Computed values

single Cr adatom on a MoS₂ monolayer by r2SCAN+rVV10 → distance to the nearest S atom (at the easiest hop's saddle) 2.43 Å, height above the clean surface's outermost atom (at the easiest hop's saddle) 1.84 Å, Bader charge (at the easiest hop's saddle) 0.62 e, magnitude of its Hirshfeld spin moment (at the easiest hop's saddle) 4.90 μB
Mo/Cu(111) (single Mo adatom, 0.25 ML S) by r2SCAN+rVV10 (remark: the added element's arrangement is assumed) → distance to the nearest S atom (at its lowest site) 2.26 Å, height above the clean surface's outermost atom (at its lowest site) 0.22 Å, Bader charge (at its lowest site) 1.27 e, magnitude of its Hirshfeld spin moment (at its lowest site) 0.00 μB